First-principles data

HISS predicts that a nanosheet of NaH₃O₂ in Pbca (layer count 1) has an electron effective mass of 0.79 m₀.
r²SCAN+D3(BJ)-ATM predicts that Cu₃Zn in I4/mmm has a density of states within about 0.4 eV of the Fermi energy of 0.270 states/eV per atom.
rVV10 gives Sn incorporated on the Sb sublattice in SbSeCl in R3̄m (substitution level 1/8) an energy of substitution of -0.09 eV.
GW (G0W0@r²SCAN) gives Be incorporated on the Ni sublattice in Ni₂GeO₄ in Fd3̄m (substitution level 1/8) a calculated largest spacing between adjacent energy levels near the Fermi level of 3.563 eV and a calculated energy gap between occupied and unoccupied states of 3.563 eV.